DFT results

Within AM05, Ti6Ru2CoNiCu2 [I4mm] (remark: doubtful: it includes the strain energy of another functional's geometry) is found to have a ΔE_mix vs. P4mm Ti3RuCoCu and P4mm Ti3RuNiCu of -0.969 meV per atom.